## trifluorosulfonium tetrafluoroborate (space group P31c)
r2SCAN+rVV10, harmonic results
lowest optical phonon frequency ω_opt(Γ) in r2SCAN (< 0 if imaginary): 14 cm^-1
highest zone-centre mode frequency from r²SCAN, neglecting LO–TO splitting: 1188 cm^-1
ω_min at cell-doubling q-points (r2SCAN, negative if imaginary): -9 cm^-1
highest r2SCAN phonon frequency: 1193 cm^-1

## inverse spinel nickel aluminate (space group Imma)
r2SCAN+U results
formation energy from the elements: -2.8 eV per atom
experiment: NiAl2O4 (cubic, Fd-3m): formation enthalpy -1920.5 kJ/mol (298 K)

## AgAuNa4 (space group P4/mcc)
r2SCAN+rVV10, from the optical spectrum results
plasma frequency of the conduction electrons: 5.78 eV

## Pt3AgIn6 (space group P-3m1)
DFT-PBEsol results
B0: 113 GPa

## Cs4BaSr3As4O12 (space group R3)
DFT (r2SCAN) results
B0: 32 GPa

## Al2HfTa5 (space group P-4m2)
DFT (r2SCAN) results
formation energy from the elements: -0.1 eV per atom

## Cl2K4O2 (space group I4/mmm)
BSE on r2SCAN results
X-ray linear dichroism (XLD) at the oxygen K edge: 16.16 Mb
E_CBM − E_peak for the first O K-edge XANES peak (BSE): 3.3 eV

## HgIn4Rh2Zn (space group P4_2/m)
hybrid DFT (HSE06) results
V/N: 21 Å³/atom

## Ca2FGa2N2Na (space group I4/mmm)
DFT-PBEsol results
electrical resistivity due to phonon scattering at 300 K along the least resistive direction: 11.07 μΩ·cm
ρ_max/ρ_min over crystal directions: 1359.46
phonon-limited electrical resistivity at 77 K from the Ziman formula: 2.62 μΩ·cm
phonon-limited temperature coefficient of resistivity α (300 K): 0.374 % per K
Drude transport lifetime τtr at T = 300 K: 24.6 fs
plasma frequency (PBEsol): 3.46 eV

## tungsten trioxide (space group P2_1/c)
DFT (r2SCAN) results
B0: 47 GPa

## Ba7Bi8O24 (space group R32)
r2SCAN, from the optical spectrum results
plasma frequency of the conduction electrons: 3.34 eV

## HfMgO2 (space group R3m)
HSE06 with spin-orbit coupling where it matters, averaged at 300 K, over all directions results
direction-averaged hole mass from HSE06: 0.55 m_0

## Cr2NbO14SbY4 (space group C2)
PBEsol, at 300 K with vibrations results
finite-temperature volume V at 300 K (DFT-PBEsol, vibrations included): 12.00 Å³/atom

## Li2N4SnZn3 (space group I-42m)
hybrid DFT (HSE06) results
formation energy from the elements: -0.1 eV per atom

## NaNbO2 (space group P6_3/mmc), (0001) facet
DFT (r2SCAN) results
surface energy σ: 1.2 J m⁻²

## AlIrO6Te (space group P4_2nm), (110) facet
DFT (r2SCAN) results
surface energy σ: 1.1 J m⁻²

## nitrosonium hexafluorophosphate (space group R3)
the Bethe-Salpeter equation for an X-ray absorption spectrum (on r2SCAN's bands) results
Bethe–Salpeter O 1s photoabsorption cross section at the lowest-energy peak: 10.56 Mb

## Be2Ge2MgNb2 (space group Immm)
DFT-PBEsol results
net spin moment: 0.0 μB/atom

## Cu3Co2GaO6 (space group P63/mcm)
r2SCAN+U results
formation energy from the elements: -1.2 eV per atom

## Al2AsGeK (space group P3m1)
hybrid DFT (HSE06) results
computed bandgap energy: 0.7 eV

## zinc oxide (space group F-43m), temperature: 300, grain: 20
DFT (r2SCAN) results
maximum directional lattice thermal conductivity at 300 K from the Boltzmann transport equation with r2SCAN: 53.00 W m-1 K-1
r2SCAN-BTE orientationally averaged lattice thermal conductivity at 300 K in the isotopically pure limit: 59.53 W m-1 K-1
four-phonon contribution to the total scattering rate of heat-carrying phonons at 300 K (BTE, r2SCAN): 13.8 %
Λ at κ_cum/κL = 0.5 (r2SCAN phonon BTE, 300 K): 122.6 nm
aa component of the lattice thermal conductivity tensor at 300 K (BTE with r2SCAN force constants): 53.00 W m-1 K-1
κph(300 K) parallel to b from the Peierls–Boltzmann equation at the r²SCAN level: 53.00 W m-1 K-1
experiment: ZnO (wurtzite, P63mc): thermal conductivity 60 W/(m K) (in the basal plane)

## CuLiO2 (space group C2/m)
DFT (r2SCAN) results
formation energy from the elements: -1.3 eV per atom

## Pb2BiMgTiNbO9 (space group P3c1)
hybrid DFT (HSE06) results
V/N: 13 Å³/atom

## Sc11Rh4Al9 (space group Cmmm)
DFT (r2SCAN) results
unscreened plasma frequency ωp from the r²SCAN functional: 2.52 eV
300 K resistivity of 8-nm-wide square nanowires calculated with the r²SCAN functional: 33.8 μΩ·cm
phonon-limited resistivity at 77 K from the Ziman formula (r2SCAN): 5.54 μΩ·cm
Drude relaxation time at 300 K (r2SCAN): 16.6 fs
phonon-limited temperature coefficient of resistivity α (300 K): 0.382 % per K
resistivity ratio of the least conductive to the most conductive direction at the r2SCAN level: 5.65